Computed values

Calculations on HfGeSi₄N₈ (I-4) ((001) in-plane biaxial strain of -4.5%) with PBE0@PBE yield a calculated band-gap energy of 4.61 eV.
With r²SCAN, we obtain for ZrTa2C3 (P21/m) (-0.5% uniaxial strain along [001]) a cell length a of 5.573 angstrom, a b-axis length of 3.209 angstrom, a unit cell dimension c of 7.811 angstrom, a calculated density of 11.63 g/cc, an average distance from each atom to its closest neighbor of 2.242 angstrom and a shortest Ta nearest-neighbour distance of 2.225 angstrom.
Calculations on W3SnSe5Te3 (Pm) with r²SCAN yield a N(E) within ~0.4 eV of E_F of 0.258 states/eV per atom.
Calculations on WN (P6₃mc) with r²SCAN yield a frequency of the lowest Γ-point optical mode (negative values denote imaginary frequencies) of 88.70 cm-1.
With PBEsol, we obtain for Ni2ScIn (Fm-3m) a N(E) within ~0.2 eV of E_F of 0.633 states/eV per atom and a mean Fermi velocity ⟨v_F⟩ of 4.863 10⁵ m/s.
With PBEsol, we obtain for Pt₃Zn₃Sn₂ (Pmm2) a N(E) within ~0.2 eV of E_F of 0.348 states/eV per atom.
Calculations on defect chalcopyrite ZnGa₂Se₄ (I-4) ((001) in-plane biaxial strain of -2%) with HSE06@PBE yield a calculated band-gap energy of 2.40 eV. As measured, unstrained ZnGa2Se4 (defect chalcopyrite, I-4) has a band gap of 2.2 eV (298 K, approximate).
Calculations on Ti₅W₃C₄ (R3m) ((0001) in-plane biaxial strain of +1%) with PBEsol yield a cell volume per atom of 12.7 Å^3/atom.
With r²SCAN, we obtain for Sr₂AlNbO₆ (P4/mmm) (constrained to the Sr₂FeNbO₆ lattice) a calculated band-gap energy of 0.91 eV.
Calculations on a 2D sheet of CdPSe₃ (+2% in-plane biaxial strain) with r²SCAN (remark: doubtful) yield a frequency of the lowest Γ-point optical mode (negative values denote imaginary frequencies) of 24.02 cm-1.
Calculations on L12 Fe3Ni (Pm-3m) (+1% uniaxial strain along [001]) with PBEsol yield a total magnetic moment per atom of 1.52 Bohr magnetons per atom.
With PBE, we obtain for GeHf₅N₈ (I-4) ((001) in-plane biaxial strain of +1%) a strain perpendicular to the (001) plane of -0.436 %.
With r²SCAN, we obtain for MgSnP2 (R3m) a calculated density of 3.398 g/cc, an average distance from each atom to its closest neighbor of 2.483 angstrom, a cell length a of 4.133 angstrom, a unit cell dimension c of 20.31 angstrom and a mean distance d_avg of the 4 nearest atoms from the P site of 2.540 angstrom.
With PBE, we obtain for FeMn₂CSn (P4/mmm) ([100] axis strained uniaxially by -1.5%) a total magnetic moment per atom of 0.53 Bohr magnetons per atom.
Calculations on VCoSi (F-43m) with rSCAN yield an E_form of -0.55 eV/atom.
Calculations on TiSi₄C₅ (R3m) with GFN1-xTB (tight binding) (remark: without LO-TO splitting) yield a highest phonon wavenumber at q = 0 (without LO–TO splitting) of 798 cm-1.
With r²SCAN, we obtain for SnWTe₄ (P2/m) a N(E) within ~0.2 eV of E_F of 0.490 states/eV per atom.
Calculations on YSc₄InN₆ (Cm) ([010] axis strained uniaxially by -4.5%) with PET-OMAD-S+D3(BJ) (machine-learned potential) yield a cell volume per atom of 11.3 Å^3/atom.
Calculations on ordered Ta₀.₇₅Nb₀.₂₅NO (Cm) ((001) plane strained biaxially by +3%, remaining dimensions unchanged) with r²SCAN (remark: doubtful) yield a directional harmonic mean hole mass ⟨1/m_h*⟩⁻¹ of 1.262 mₑ and an elastic strain energy of 37.84 meV atom⁻¹.
Calculations on 4H-Ge (P63/mmc) (-3% biaxial strain in the (0001) plane) with PBE yield a strain perpendicular to the (0001) plane of 1.067 %.
With PBEsol, we obtain for GeOSe (P2₁3) a cell volume per atom of 14.6 Å^3/atom.
With PET-OMat-S (machine-learned potential), we obtain for CoNiZnSn (P4mm) ((001) in-plane biaxial strain of +2.4%) an elastic strain energy of 7.825 meV atom⁻¹ and a mean in-plane stress σ_∥ (positive = tensile) of 3.906 GPa.
Calculations on a 2D sheet of BiTaTe₂Se₂ with PBE yield an average distance from each atom to its closest neighbor of 2.697 angstrom, a geometric thickness (center to center of the outermost atoms) of 3.639 angstrom, a cell length a of 3.879 angstrom, a b-axis length of 7.011 angstrom and a mean distance d_avg of the 2 nearest atoms from the Te site of 2.857 angstrom.
With revPBE, we obtain for BaAlSiH (P3m1) ((0001) in-plane biaxial strain of +1%) a cell volume per atom of 22.1 Å^3/atom.